formula & functional & remark & energy penalty for substitutional occupancy by O relative to its most stable state there [eV] & interstitial oxygen energy relative to the most stable oxygen state there [eV] \\
\hline
O diffusion along the Σ27 (115)[1-10] symmetric tilt grain boundary in fcc Cu & DFT-r2SCAN & this method missed its lab check & 0.52 & 0.00 \\
O GB diffusion in bcc W (along the Σ3(111)[1$\bar{1}$0] STGB) & DFT-r2SCAN & this method missed its lab check & 1.44 & 0.00 \\